Q: What does HSE06 give for Hf2CaTeO8 (No. 65)?
A: The calculated minimum direct band gap is 4.40 eV, the bandgap calculated with spin–orbit coupling (SOC) is 4.07 eV and the calculated smallest direct gap including spin–orbit coupling (SOC) is 4.41 eV.

Q: What does r2SCAN+rVV10 give for SnHgCs2Cl6 (No. 225)?
A: The E_f is -1.61 eV per atom.